DFT results

Compound	Space group	System	Theory	Result
Hf3CN2	#71	in the unit cell of Hf3BN2	r²SCAN	average nearest-neighbor distance 2.294 angstrom; average distance from the C site to its 6 nearest neighbors 2.292 angstrom
SrMg3O4	Cmmm	on the lattice of CaMg3O4	r²SCAN	average nearest-neighbor distance 2.120 angstrom; average distance from the Sr site to its 6 nearest neighbors 2.326 angstrom